Calculated properties

Q: What does PBEsol give for the (10-10) surface plane of Mg₅Bi intermetallic [No. 189] (slab thickness = 4.8 Å)?
A: The calculated bandgap is 0.00 eV.

Experimentally, bulk LaRhSi (cubic, P213) has a band gap of 0 eV (a metal, no gap).
Q: What does HSE06 give for the (001) surface plane of lanthanum rhodium silicide (LaRhSi) [No. 198] (slab thickness = 9.5 Å)?
A: The calculated bandgap is 0.00 eV.

Q: What does HSE06 give for the (11-20) surface plane of calcium yttrium sulfide (CaYS₂) [No. 194] (slab thickness = 9.7 Å)?
A: The calculated bandgap is 0.00 eV.

Task: estimate the HSEsol result for the (010) surface of Ti3Ru [Immm] (13.3 Å film).
Answer: calculated bandgap 0.00 eV

Q: What does HSE06 give for the (11-20) surface plane of strontium arsenide (SrAs) [No. 187] (slab thickness = 14.4 Å)?
A: The calculated bandgap is 0.37 eV.

Q: What does r2SCAN give for the (100) surface plane of YCuSTe [No. 14] (slab thickness = 12.4 Å)?
A: The calculated bandgap is 0.79 eV.

Task: estimate the HSEsol result for Pt3Pd7 [C2/m].
Answer: calculated bandgap 0.00 eV

Task: estimate the rev-vdW-DF2 result for ordered Sn₀.₅Ge₀.₅Se₂ [No. 10].
Answer: calculated bandgap 0.00 eV

Q: What does sX-LDA give for the (100) surface of Cs4RhO4 [I4/m] (12.9 Å film) (remark: not the ground state)?
A: The calculated bandgap is 1.25 eV.

Task: estimate the r2SCAN result for the (010) surface plane of CsHIF₇ [No. 2] (slab thickness = 15.5 Å).
Answer: calculated bandgap 5.25 eV

Q: What does r2SCAN give for Nb₃W₃PtAl intermetallic [No. 146]?
A: The calculated bandgap is 0.00 eV.

Task: estimate the TASK result for SrYO₂I [No. 107].
Answer: calculated bandgap 4.47 eV